DFT results

crystal	space group	method	remark	bulk modulus [GPa]
orthorhombic Au3Pd3V2	Fmmm	MACE-MPA-0 (machine-learned potential)	-	151
ErPdAs2	P4/nmm	PET-OMat-S (machine-learned potential)	not the ground state	92
trigonal PtGe4	P3121	DFT (PBEsol)	-	105
orthorhombic AuMo4	Fmmm	EAM (force field)	-	214
tetragonal Al3Cr	I4/mmm	DFT (PBEsol)	-	117
tetragonal Sc2YSb3	I4/mmm	PET-OMAD-S (machine-learned potential)	-	67
monoclinic NiRu5Si6	C2/m	MACE-MPA-0 (machine-learned potential)	-	274
rhombohedral InAu5	R32	HSE06 hybrid DFT	-	134